DFT results

Crystal & Space group & Case & Theory & Remark & Result \\
\hline
perovskite KNiF₃ & Pm3̄m, no. 221 & under biaxial strain of +1.5% in the (001) plane, other dimensions fixed & r2SCAN & - & avg. NN distance rNN 2.179 Å; shortest K nearest-neighbour distance 2.845 Å; maximum first-shell K–neighbour separation r_max 2.866 Å \\
PrSCl & P4/nmm & +3.6% shear strain between [110] and [001] & PBEsol & - & avg. NN distance rNN 2.802 Å; shortest Cl nearest-neighbour distance 2.868 Å; maximum first-shell Cl–neighbour separation r_max 2.952 Å \\
Ba₄Zn₃Al & Pmm2, no. 25 & [100], [001] shear strain component = +2.25% & r2SCAN & - & avg. NN distance rNN 2.951 Å; shortest Zn nearest-neighbour distance 2.480 Å; maximum first-shell Zn–neighbour separation r_max 2.501 Å \\
TaNb₅C₆ & R32, no. 155 & under biaxial strain of -1.5% in the (0001) plane, other dimensions fixed & r2SCAN & - & avg. NN distance rNN 2.101 Å; shortest C nearest-neighbour distance 2.097 Å; maximum first-shell C–neighbour separation r_max 2.227 Å \\
SrCd₃Al₂ & P6/mmm, no. 191 & with the lattice vectors of SrAg₃Al₂ & r2SCAN & - & avg. NN distance rNN 2.816 Å; avg. NN distance at the Cd site (8 neighbors) 2.803 Å \\
Ga₄Se₃S & Cm, no. 8 & [010], [100] shear strain component = +2.25% & r2SCAN+D3(BJ) & - & avg. NN distance rNN 2.405 Å; shortest S nearest-neighbour distance 2.344 Å; maximum first-shell S–neighbour separation r_max 2.361 Å \\
Ag₃InSnBi & R3, no. 146 & [0001], [11̄00] shear strain component = +4.5% & r2SCAN & doubtful: the cells may differ in a second way, such as a distortion that only some of them made, so their differences needn't come from the stated change & avg. NN distance rNN 2.921 Å; shortest In nearest-neighbour distance 3.042 Å; maximum first-shell In–neighbour separation r_max 3.660 Å \\
LaPtPd₂Ga₂ & Cmmm, no. 65 & under biaxial strain of -3.6% in the (010) plane, other dimensions fixed & r2SCAN & - & avg. NN distance rNN 2.610 Å; shortest Ga nearest-neighbour distance 2.490 Å; maximum first-shell Ga–neighbour separation r_max 2.529 Å \\
Ba2ZrO4 & I4/mmm & on the lattice of Ba2AlO4 & r2SCAN & - & avg. NN distance rNN 2.163 Å; avg. NN distance at the Zr site (6 neighbors) 2.018 Å \\
Ba₃Bi₂P₄ & C2/c, no. 15 & with the lattice vectors of Ba₃In₂P₄ & r2SCAN & - & avg. NN distance rNN 2.682 Å; avg. NN distance at the Bi site (4 neighbors) 2.904 Å \\
PdAlF₆ & C2/m, no. 12 & with the lattice vectors of PdInF₆ & r2SCAN+rVV10 & - & avg. NN distance rNN 1.892 Å; avg. NN distance at the Al site (6 neighbors) 1.890 Å \\
PdAgBr₆ & C2/m, no. 12 & under biaxial strain of +1.5% in the (001) plane, other dimensions fixed & r2SCAN+D3(BJ) & - & avg. NN distance rNN 2.514 Å; shortest Pd nearest-neighbour distance 2.493 Å; maximum first-shell Pd–neighbour separation r_max 2.513 Å \\
CoNi3Ge2 & P4mm & +2.4% biaxial strain in the (001) plane, other dimensions held & r2SCAN & - & avg. NN distance rNN 2.335 Å; shortest Co nearest-neighbour distance 2.305 Å; maximum first-shell Co–neighbour separation r_max 2.750 Å \\
PtPdNi₂SiGe₃ & Pm, no. 6 & [001] axis strained by -2.4%, remaining dimensions unchanged & r2SCAN & - & avg. NN distance rNN 2.354 Å; shortest Ge nearest-neighbour distance 2.310 Å; maximum first-shell Ge–neighbour separation r_max 2.759 Å \\
ZrAuSn & Pnma, no. 62 & with the lattice vectors of ZrCuSn & PBEsol & - & avg. NN distance rNN 2.660 Å; avg. NN distance at the Au site (10 neighbors) 2.877 Å \\
NbWRuNi₅ & Pmm2, no. 25 & under biaxial strain of -3% in the (001) plane, other dimensions fixed & r2SCAN & - & avg. NN distance rNN 2.504 Å; shortest Ni nearest-neighbour distance 2.466 Å; maximum first-shell Ni–neighbour separation r_max 2.617 Å \\
BeZnPb2As4 & I-42m & on the lattice of BeZnSn2As4 & r2SCAN & - & avg. NN distance rNN 2.371 Å; avg. NN distance at the Pb site (4 neighbors) 2.663 Å \\
Ag₂MgSnSTe₃ & Cc, no. 9 & with the lattice vectors of Ag₂CdSnSTe₃ & r2SCAN & - & avg. NN distance rNN 2.616 Å; avg. NN distance at the Mg site (4 neighbors) 2.742 Å \\
Au3Bi3Te5Se & Cm & - & r2SCAN & - & avg. NN distance rNN 2.784 Å; cell parameter a 8.268 Å; unit-cell parameter b 12.87 Å; unit-cell edge length c 7.706 Å; β (conventional cell) 114.3 degrees; avg. NN distance at the Au site (6 neighbors) 3.055 Å \\
BiCrCl₆ & C2, no. 5 & 120° spin spiral & rVV10 & - & avg. NN distance rNN 2.427 Å \\
TiPtSe₂Te₂ & P3m1, no. 156 & [11̄00] axis strained by +3%, remaining dimensions unchanged & r2SCAN+D3(BJ) & - & avg. NN distance rNN 2.615 Å; shortest Ti nearest-neighbour distance 2.565 Å; maximum first-shell Ti–neighbour separation r_max 2.830 Å \\
Ag₅Cu₄Ge₂Sb & P3m1, no. 156 & with the lattice vectors of Ni₅Cu₄Ge₂Sb & PBEsol & - & avg. NN distance rNN 2.403 Å; first-shell ⟨d⟩ at the Ag site 2.670 Å \\
güggenite (MgCu₂O₃) & - & [001], [010] shear strain component = +2.25% & r2SCAN & - & avg. NN distance rNN 1.934 Å; shortest Cu nearest-neighbour distance 1.900 Å; maximum first-shell Cu–neighbour separation r_max 2.021 Å \\
TiZrS₂Se₂ & C2/m, no. 12 & with the lattice vectors of HfZrS₂Se₂ & r2SCAN+D3(BJ) & - & avg. NN distance rNN 2.534 Å; avg. NN distance at the Ti site (6 neighbors) 2.520 Å \\
InGaAlSe₃ & Cm, no. 8 & with the lattice vectors of InGaAlTe₃ & r2SCAN+D3(BJ) & - & avg. NN distance rNN 2.519 Å; avg. NN distance at the Se site (3 neighbors) 2.602 Å \\
Ag5BiO5 & C2/m & +1.6% biaxial strain in the (001) plane, other dimensions held & r2SCAN & - & avg. NN distance rNN 2.210 Å; shortest O nearest-neighbour distance 2.124 Å; maximum first-shell O–neighbour separation r_max 2.426 Å \\
Pb₂MoWO₈ & I4̄, no. 82 & with the lattice vectors of Ba₂MoWO₈ & HSE06 & - & avg. NN distance rNN 1.946 Å; avg. NN distance at the Pb site (8 neighbors) 2.773 Å \\
In6N2P3Sb & Pm & +1% biaxial strain in the (010) plane, other dimensions held & r2SCAN & - & avg. NN distance rNN 2.379 Å; shortest Sb nearest-neighbour distance 2.769 Å; maximum first-shell Sb–neighbour separation r_max 2.790 Å \\
HfCrN & P4/nmm, no. 129 & [001] axis strained by +2%, remaining dimensions unchanged & r2SCAN & - & avg. NN distance rNN 2.154 Å; shortest Cr nearest-neighbour distance 2.128 Å; maximum first-shell Cr–neighbour separation r_max 2.128 Å \\
Sc₃Rh₂Pt & P4/mmm, no. 123 & under biaxial strain of -3% in the (001) plane, other dimensions fixed & r2SCAN & - & avg. NN distance rNN 2.741 Å; shortest Rh nearest-neighbour distance 2.734 Å; maximum first-shell Rh–neighbour separation r_max 2.740 Å \\
Ge₂Te₅ & C2/m, no. 12 & [100], [010] shear strain component = +3.6% & HSE06 & - & avg. NN distance rNN 2.733 Å; shortest Te nearest-neighbour distance 2.639 Å; maximum first-shell Te–neighbour separation r_max 3.305 Å \\
Fr₂TiH₆ & P3̄m1, no. 164 & with the lattice vectors of Fr₂HfH₆ & HSE06 & - & avg. NN distance rNN 2.160 Å; avg. NN distance at the Ti site (6 neighbors) 1.824 Å \\